Calculations on C3H3BrN2S3 (space group P21/m) with r²SCAN+D3(BJ) yield a formation energy per atom of 0.11 eV per atom.